formula	symmetry	method	ρλ along the worst axis [×10⁻¹⁶ Ω m²]
trigonal LaRhPdIn	P3̄m1	r2SCAN meta-GGA	22.3